Formula & Space group & Method & Average volume per atom [A^3/atom] \\
\hline
rhombohedral S1 Sn5 Te4 & R-3m & DFT-r2SCAN & 30.6 \\